DFT results

r²SCAN ΔSCF on r²SCAN+rVV10 geometries run on OH-terminated m-ZrO2(-111) (4.5 bridging OH nm⁻²), O atom (bonded to C and Si, and to Zr of the surface) of intact adsorbed SiMe3(OMe), adsorbate coverage of 0.75 per nm² (remark: its lab check passed, but had no case like this; a bond of the surface opens) finished: O 1s core-level binding energy (CLBE, from the surface's pre-adsorption vacuum level, aligned to one measured peak) = 537.52 eV, ΔBE(O 1s) vs. the substrate peak = 2.86 eV, initial-state contribution to the O 1s core-level shift relative to the substrate peak = 1.64 eV, ΔBE_final(O 1s) vs. substrate peak = 1.22 eV
HSE06 ΔSCF on r²SCAN+rVV10 geometries run on hydroxylated bixbyite In2O3(111), with 3.4 bridging OH per nm², surface O atom (bonded to 2 H and In; donating an H bond to O; 0.5 Å above the adsorbate-free surface's top heavy atom) beside reacted acetylacetone (enol) (split into C5H7O2 (on In) and H (on O)), coverage 0.56 per nm² (remark: other products may be lower) finished: O 1s core-level binding energy (CLBE, from the surface's pre-adsorption vacuum level, aligned to one measured peak) = 537.77 eV, ΔBE(O 1s) vs. the substrate peak = 3.95 eV
PBEsol ΔSCF on r²SCAN+rVV10 geometries run on bare monoclinic HfO2(001), O atom (bonded to O, and to 2 Hf of the surface) of intact adsorbed O3, coverage 0.95 per nm² (remark: its lab check passed, but had no case like this; the surface is metastable, as it has a lower form; at best metastable, as a reacted form is lower; a bond of the surface opens; less sure, as electrons probably drifted into a level that the hole pulls down) finished: O 1s core-level binding energy (CLBE, from the surface's pre-adsorption vacuum level, aligned to one measured peak) = 537.48 eV, ΔBE(O 1s) vs. the substrate peak = 1.30 eV
HSE06 ΔSCF on r²SCAN+rVV10 geometries run on low-cristobalite SiO2 (101) facet terminated by single silanols at 4.9/nm², surface O atom (bonded to Si; accepting an H bond from F; 0.1 Å above the adsorbate-free surface's top heavy atom) beside reacted atomic F (turned into HF (with H from the slab, with no bond to the surface)), adsorbate coverage of 0.61 per nm² (remark: its lab check passed, but had no case like this; other products may be lower; less sure, as electrons probably drifted into a level that the hole pulls down; about the mean of a spin-split line) finished: O 1s core-level binding energy (CLBE, from the surface's pre-adsorption vacuum level, aligned to one measured peak) = 539.57 eV, ΔBE(O 1s) vs. the substrate peak = 1.61 eV
PBEsol ΔSCF on r²SCAN+rVV10 geometries run on bare wurtzite ZnO(10-10), surface O atom (bonded to 3 Zn, and to Ge of the adsorbate; level with the adsorbate-free surface's top heavy atom) beside reacted GeH4 (split into GeH3 (on O) and H (on Zn)), coverage 0.75 per nm² (remark: its lab check passed, but had no case like this; other products may be lower) finished: O 1s core-level binding energy (CLBE, from the surface's pre-adsorption vacuum level, aligned to one measured peak) = 536.45 eV, ΔBE(O 1s) vs. the substrate peak = 0.83 eV
HSE06 ΔSCF on r²SCAN+rVV10 geometries run on hydroxylated (111) surface of MgO with a bridging OH coverage of 13.1 nm⁻², surface O atom (bonded to 2 H and 3 Mg; donating 2 H bonds to O; 0.3 Å above the adsorbate-free surface's top heavy atom) beside reacted acetylacetone (enol) (split into C5H7O2 (with no bond to the surface) and H (on O)), adsorbate coverage of 1.09 per nm² (remark: other products may be lower) finished: O 1s core-level binding energy (CLBE, from the surface's pre-adsorption vacuum level, aligned to one measured peak) = 535.67 eV, ΔBE(O 1s) vs. the substrate peak = 3.58 eV
PBEsol ΔSCF on r²SCAN geometries run on Mo(110)–monoclinic HfO2(010)–Mo(110) junction with O added at an areal density of 5.6 nm⁻², O atom (bonded to 3 Hf at 2.09 to 2.16 Å and 1 Ti at 2.32 Å; bonded to the added Ti; 4.3 Å into the monoclinic HfO2(010) from the electrode's outer plane) at Ti on Hf's site (3.2 Å into the monoclinic HfO2(010) from the electrode's outer plane) in a stack (remark: atoms' shifts narrowly missed their lab check; one small model of the interface; the oxide's binding energies are probably too high) finished: O 1s BE (vs. E_F, calibrated to one measured line) = 530.98 eV
PBEsol ΔSCF on r²SCAN+rVV10 geometries run on (2×2)-O/Ru(0001) (0.25 ML, hcp hollow), O atom (bonded to C and Hf, and to Ru of the surface; one of 2 alike) of intact adsorbed Hf(OtBu)4, adsorbate coverage of 0.57 per nm² (remark: its lab check passed, but had no case like this; a bond of the surface opens) finished: O 1s binding energy (referenced to the Fermi level, calibrated to one measured line) = 530.45 eV